Crystal & Space group & System & Functional & Remark & Result \\
\hline
Mg$_{3}$ZnO$_{4}$ & No. 221 & at 20 GPa & rigid-ion Morse (force field) & - & average volume per atom 8.6 Å³ per atom \\
In$_{3}$Te$_{4}$ & No. 166 & under biaxial strain of +1% in the (0001) plane & rVV10 & without LO-TO splitting & highest Γ-point phonon frequency 135 cm⁻¹ \\
PdMn$_{7}$ & No. 225 & - & MACE-MPA-0 (machine-learned potential) & - & Hill shear modulus 69.71 GPa; Young's modulus (Voigt–Reuss–Hill average) 170.6 GPa; single-crystal elastic constant C11 157.1 GPa; single-crystal elastic constant C12 75.78 GPa; single-crystal elastic constant C44 100.1 GPa; ν$_{H}$ 0.224 \\
Ca$_{2}$Zn$_{2}$SiAl & No. 187 & - & SG4 & - & average volume per atom 20.8 Å³ per atom \\